Crystal; Space group; System; Theory; Remark; Result
C4H12Br6O4Ta2; P-1; -1.5% biaxial strain in the (001) plane; SevenNet-l3i5+D3(BJ) (machine-learned potential); doubtful: it relaxed to a cell whose proportions differ from the given one's by over 8%; "energy relative to the unstrained cell 0.644 meV/atom; mean in-plane stress, positive in tension -0.490 GPa"
In2Al4P5Sb; P3m1; (10-10) biaxial strain, ε = +0.5%; PBEsol; -; "energy relative to the unstrained cell 0.435 meV/atom; mean in-plane stress, positive in tension 0.695 GPa"
Ga7P4Sb3; R3m; (11-20) biaxial strain, ε = -1.5%; PBEsol; -; "energy relative to the unstrained cell 5.094 meV/atom; mean in-plane stress, positive in tension -2.188 GPa"
Y3Sc3RhPbSi; P-6; -2.4% biaxial strain in the (0001) plane; vdW-DF3-opt2; -; "energy relative to the unstrained cell 9.015 meV/atom; mean in-plane stress, positive in tension -2.436 GPa"
Ti3SnO8; P2; +1.5% uniaxial strain along [100]; rigid-ion Morse (force field); -; "energy relative to the unstrained cell 1.922 meV/atom; uniaxial stress, positive in tension 3.826 GPa"
Ca2FeO3Cl; P4/nmm; -2% biaxial strain in the (001) plane; SevenNet-l3i5 (machine-learned potential); -; "energy relative to the unstrained cell 6.994 meV/atom; mean in-plane stress, positive in tension -3.465 GPa"
ZrTiO4; P21; +2.25% shear, axes [010] and [001]; r²SCAN; -; "energy relative to the unstrained cell 1.415 meV/atom; shear stress 1.933 GPa"
Sn2Ge5Se7; R-3m; (0001) biaxial strain, ε = +3%; r²SCAN; -; "energy relative to the unstrained cell 12.37 meV/atom; mean in-plane stress, positive in tension 2.795 GPa"
Th4N2Bi2SO; C222; +0.5% biaxial strain in the (100) plane; PBEsol; -; "energy relative to the unstrained cell 0.525 meV/atom; mean in-plane stress, positive in tension 0.830 GPa"
LaFCl2; P63/mmc; +1.6% equibiaxial strain in (0001), other strain components zero; r2SCAN+D3(BJ); -; "energy relative to the unstrained cell 5.506 meV/atom; mean in-plane stress, positive in tension 2.501 GPa"
NiCo3Si8; Cmmm; -2.4% biaxial strain in the (001) plane, other dimensions held; GFN1-xTB (tight binding); -; "energy relative to the unstrained cell 17.33 meV/atom; mean in-plane stress, positive in tension -9.184 GPa"
AlGaO3; C2/c; (001) biaxial strain, ε = -0.8%; PET-OMAD-S (machine-learned potential); -; "energy relative to the unstrained cell 1.288 meV/atom; mean in-plane stress, positive in tension -2.663 GPa"
β-MoGe2; -; uniaxial [110] strain of -0.8%; MACE-MPA-0 (machine-learned potential); -; "energy relative to the unstrained cell 1.033 meV/atom; uniaxial stress, positive in tension -2.671 GPa"
Sb4S3; R-3m; (0001) biaxial strain, ε = +2%; r2SCAN+rVV10; -; "energy relative to the unstrained cell 5.172 meV/atom; mean in-plane stress, positive in tension 1.630 GPa"
Cr2Se3; P-31c; +2% biaxial strain in the (0001) plane; PET-OMat-S (machine-learned potential); -; "energy relative to the unstrained cell 5.802 meV/atom; mean in-plane stress, positive in tension 2.184 GPa"
PtCoCu6; P4/mmm; (001) biaxial strain, ε = +0.8%; PET-OMat-S (machine-learned potential); -; "energy relative to the unstrained cell 0.538 meV/atom; mean in-plane stress, positive in tension 0.845 GPa"
Ba3CaSn2O9; P-3m1; -3% equibiaxial strain in (10-10), other strain components zero; MACE-MPA-0 (machine-learned potential); -; "energy relative to the unstrained cell 22.13 meV/atom; mean in-plane stress, positive in tension -8.046 GPa"
K2NiF4-type Ca2GeO4; -; (001) biaxial strain, ε = +0.75%; rigid-ion Morse (force field); -; "energy relative to the unstrained cell 1.022 meV/atom; mean in-plane stress, positive in tension 1.826 GPa"
alpha2-Ti3Al; -; +1% equibiaxial strain in (11-20), other strain components zero; PBEsol; -; "energy relative to the unstrained cell 2.848 meV/atom; mean in-plane stress, positive in tension 2.782 GPa"
CoPtNi2Si4; Pm; uniaxial [100] strain of +2%; PBEsol; doubtful; energy relative to the unstrained cell 2.275 meV/atom
C7H7ClO4; P-1; +4.5% biaxial strain in the (010) plane, other dimensions held; PET-OMat-S+D3(BJ) (machine-learned potential); -; "energy relative to the unstrained cell 2.973 meV/atom; mean in-plane stress, positive in tension 0.799 GPa"
β-Mg2Si; -; uniaxial [111] strain of +2.4%; PBEsol+D3(BJ); -; "energy relative to the unstrained cell 4.648 meV/atom; uniaxial stress, positive in tension 2.680 GPa"
RhNiPt2Al4; Imm2; uniaxial [010] strain of -0.8%; MACE-MPA-0 (machine-learned potential); doubtful: it relaxed to a cell whose proportions differ from the given one's by over 8%; "energy relative to the unstrained cell 0.236 meV/atom; uniaxial stress, positive in tension -0.733 GPa"
AgH2OCl; Pmma; (001) biaxial strain, ε = -1%; PET-MAD-S 1.6 (machine-learned potential); -; "energy relative to the unstrained cell 0.264 meV/atom; mean in-plane stress, positive in tension -0.300 GPa"
LaMnSiN; P4/nmm; -3.6% strain along the [001] axis, no transverse cell relaxation; LDA; -; "energy relative to the unstrained cell 20.42 meV/atom; uniaxial stress, positive in tension -12.71 GPa"
Y4Rh2Co2BC; I4/mmm; uniaxial [001] strain of -0.5%; HSE06; doubtful; "energy relative to the unstrained cell 0.396 meV/atom; uniaxial stress, positive in tension -1.467 GPa"
BaSrLaTaO6; Cm; uniaxial [001] strain of -3%; r²SCAN; -; "energy relative to the unstrained cell 7.787 meV/atom; uniaxial stress, positive in tension -5.103 GPa"
rocksalt GaN; -; (110) biaxial strain, ε = +1.5%; PET-OMat-S (machine-learned potential); -; "energy relative to the unstrained cell 6.356 meV/atom; mean in-plane stress, positive in tension 6.863 GPa"
AgSn2Sb; R-3m; (0001) biaxial strain, ε = -1%; MACE-MPA-0 (machine-learned potential); -; "energy relative to the unstrained cell 0.395 meV/atom; mean in-plane stress, positive in tension -0.231 GPa"
In2Ga4TeS3Se2; Cm; +1.5% shear, axes [010] and [001]; PET-OMAD-S+D3(BJ) (machine-learned potential); -; "energy relative to the unstrained cell 0.159 meV/atom; shear stress 0.136 GPa"
CaRh3Ge2; P6/mmm; uniaxial [0001] strain of -3%; PBEsol; doubtful; energy relative to the unstrained cell 11.81 meV/atom
Ru5Rh; C2/m; (001) biaxial strain, ε = +2.4%; SevenNet-0 (machine-learned potential); -; "energy relative to the unstrained cell 8.055 meV/atom; mean in-plane stress, positive in tension 3.894 GPa"